DFT results

r2SCAN gives K2AgIrCl6 (potassium silver iridium chloride) (P-3m1) (ε_[1-100] = -0.5%, uniaxial) a minimum optical phonon frequency ω_min at the Γ point (imaginary modes negative) of -27.47 cm^-1. r2SCAN gives Mg4P2O (I4/mmm) a calculated Eg of 2.0 eV. r2SCAN predicts that NiAl2 (Cmmm) has a minimum optical phonon frequency ω_min at the Γ point (imaginary modes negative) of 134.8 cm^-1. CAM-B3LYP gives HfZr2SiO8 (I-42m) a V/N of 11 Å³ per atom.